rock-salt scandium monosulfide by WC => density of states within about 0.2 eV of the Fermi energy 0.540 states/eV per atom, mean Fermi velocity ⟨v_F⟩ 7.165 10⁵ m/s, polarization-averaged intraband plasma energy 6.517 eV, directionally averaged resistivity–mean free path product 8.776 10⁻¹⁶ Ω m²
IrCu2Al in R3m, at 2.5 GPa by DFT-PBEsol => density of states within about 0.2 eV of the Fermi energy 0.445 states/eV per atom
NiPtTe2 in P-3m1, on the lattice of PdPtTe2 by DFT-PBEsol => density of states within about 0.2 eV of the Fermi energy 0.680 states/eV per atom, mean Fermi velocity ⟨v_F⟩ 4.719 10⁵ m/s
WTiS3Te in P3m1 by PBE+D3(BJ) => density of states within about 0.2 eV of the Fermi energy 0.595 states/eV per atom, largest on-site spin moment 0.213 μB